Calculated properties

Task: estimate the HSE06 result for HfAl8C7 in R-3m.
Answer: calculated Eg 0.53 eV

Q: What does r2SCAN+rVV10 give for Fe2SbAs3 in P2_1?
A: The calculated Eg is 0.00 eV.

Q: What does HSE06 give for Al4GeO8 in P21/c?
A: The calculated Eg is 5.85 eV.

Task: estimate the r2SCAN+U result for BaY2MnO5 in Pnma.
Answer: calculated Eg 1.97 eV